Calculated properties

HSE06 on r2SCAN geometries predicts that an O atom (bonded to 1 In, 1 Ga and 1 Zn; 2.64 Å from the defect) at an O vacancy holding one H (charge +1; as H on metal; the missing O was bonded to 2 Ga and 1 Zn; nearest metals Zn at 2.0 Å, Ga at 2.5 Å, Ga at 3.3 Å, In at 3.6 Å and In at 3.7 Å) in amorphous InGaZnO4 of low density (4.75 g/cm³) (remark: such values missed their lab check; a learned potential made the glass; includes a lasting rearrangement of the glass) has a NQCC C_Q for ¹⁷O of 5.58 MHz.